According to r2SCAN+U, NiFe₂Si₂O₈ (space group P2₁/c, #14) has a mass density of 4.21 g/cm³ and an energy relative to competing phases of 60 meV atom⁻¹. According to DFT (PBEsol), Sc2C (space group P-3m1) has a mass density of 3.21 g/cm³, an energy relative to competing phases of 35 meV atom⁻¹ and a Fermi-level density of states of 0.98 per eV per atom. At the DFT (PBEsol) level, BaHf₂N₃ (space group P3̄m1, #164) shows a mass density of 10.71 g/cm³, an energy relative to competing phases of 10 meV atom⁻¹ and a Fermi-level density of states of 0.20 per eV per atom. According to r2SCAN+rVV10, BaO₃ (space group P4̄2₁m, #113) has a mass density of 5.39 g/cm³, an energy relative to competing phases of 114 meV atom⁻¹ and an atomisation energy per atom of 4.22 eV/atom. According to r2SCAN meta-GGA, Tl2ZnB2O5 (space group P-1) has a mass density of 6.21 g/cm³ and an atomisation energy per atom of 5.10 eV/atom. According to HSEsol, Sr₃Th₂Sn₂As₆ (space group P3̄m1, #164) has a mass density of 6.43 g/cm³ and an energy relative to competing phases of 23 meV atom⁻¹. At the r2SCAN+D4 level, AsPSe₃ (space group P2₁/c, #14) shows a mass density of 4.33 g/cm³ and an energy relative to competing phases of 2 meV atom⁻¹. According to r2SCAN meta-GGA, Ca₇SnNb₈F₄₈ (space group Cm, #8) has a mass density of 2.86 g/cm³, an energy relative to competing phases of 45 meV atom⁻¹ and an atomisation energy per atom of 5.27 eV/atom. At the r2SCAN+rVV10 level, Mg₂Ti₇O₂N₇ (space group I4/mmm, #139) shows a mass density of 5.03 g/cm³, an energy relative to competing phases of 31 meV atom⁻¹, an atomisation energy per atom of 6.51 eV/atom and a Fermi-level density of states of 0.32 per eV per atom. According to r2SCAN+rVV10, Sc16O15 (space group R-3m) has a mass density of 4.56 g/cm³, an energy relative to competing phases of 66 meV atom⁻¹, an atomisation energy per atom of 6.65 eV/atom and a Fermi-level density of states of 0.47 per eV per atom. According to r2SCAN+rVV10, CuMg2N2 (space group I4/mmm) has a mass density of 4.14 g/cm³, an energy relative to competing phases of 153 meV atom⁻¹, an atomisation energy per atom of 3.97 eV/atom and a Fermi-level density of states of 0.36 per eV per atom. At the r2SCAN meta-GGA level, Pd₆AuAl (space group I4₁/amd, #141) shows a mass density of 11.91 g/cm³, an energy relative to competing phases of 25 meV atom⁻¹, an atomisation energy per atom of 4.30 eV/atom and a Fermi-level density of states of 0.60 per eV per atom. According to r2SCAN+rVV10, LiSc2Zr3Pt4AuPb2Sn3 (space group I-4m2) has a mass density of 10.53 g/cm³, an energy relative to competing phases of 0 meV atom⁻¹ and an atomisation energy per atom of 5.53 eV/atom. At the DFT (PBEsol) level, Hf₄CuAu₃ (space group Pmm2, #25) shows a mass density of 15.69 g/cm³, an energy relative to competing phases of 105 meV atom⁻¹ and a Fermi-level density of states of 0.89 per eV per atom. At the r2SCAN meta-GGA level, Pb₃BiIr₄O₁₄ (space group Pmma, #51) shows a mass density of 11.10 g/cm³, an energy relative to competing phases of 1 meV atom⁻¹, an atomisation energy per atom of 4.69 eV/atom and a Fermi-level density of states of 0.27 per eV per atom. According to r2SCAN+U, Fe₂W₃O₁₂ (space group R3̄, #148) has a mass density of 4.80 g/cm³ and an energy relative to competing phases of 44 meV atom⁻¹. As measured, Fe2W3O12 (tetragonal) has a density of 7150 kg/m³, or 7.15 g/cm³. At the r2SCAN+U level, Ce₇Ni₂O₁₆ (space group I4/mmm, #139) shows a mass density of 6.97 g/cm³ and an energy relative to competing phases of 94 meV atom⁻¹. According to r2SCAN meta-GGA, TlTi₄V₂O₄N₄ (space group P2₁, #4) has a mass density of 5.79 g/cm³, an atomisation energy per atom of 6.18 eV/atom and a Fermi-level density of states of 0.334 per eV per atom. According to r2SCAN meta-GGA, W3Mo3Te8 (space group R3) has a mass density of 8.31 g/cm³, an energy relative to competing phases of 32 meV atom⁻¹, an atomisation energy per atom of 4.40 eV/atom and a Fermi-level density of states of 0.28 per eV per atom. At the r2SCAN+rVV10 level, AlSb (space group Pbam) shows a mass density of 4.15 g/cm³, an energy relative to competing phases of 48 meV atom⁻¹ and an atomisation energy per atom of 3.45 eV/atom. Measurements on AlSb (ZnS type, F-43m) find a cohesive energy of 160 kcal/mol (atomization enthalpy at 298 K, thermochemical cycle). Measurements on AlSb (zincblende, F-43m) find a density of 4.22 g/cm³. At the r2SCAN+rVV10 level, AsP14S2 (space group Pc) shows a mass density of 2.61 g/cm³, an energy relative to competing phases of 40 meV atom⁻¹ and an atomisation energy per atom of 3.47 eV/atom. At the r2SCAN+rVV10 level, K₄MgO₃ (space group P1̄, #2) shows a mass density of 2.73 g/cm³ and an atomisation energy per atom of 3.40 eV/atom. According to DFT (PBEsol), CsBaAu3 (space group Cmcm) has a mass density of 9.25 g/cm³, an energy relative to competing phases of 29 meV atom⁻¹ and a Fermi-level density of states of 0.29 per eV per atom. According to r2SCAN meta-GGA, HfMn (space group Pm3̄m, #221) has a mass density of 10.86 g/cm³, an energy relative to competing phases of 142 meV atom⁻¹, an atomisation energy per atom of 4.80 eV/atom and a Fermi-level density of states of 1.65 per eV per atom.